Computed values

Within PBEsol, ZrPt3Ge2Si2 [Pm] is found to have an average DOS within approximately ±0.2 eV of the Fermi level of 0.385 states/eV per atom.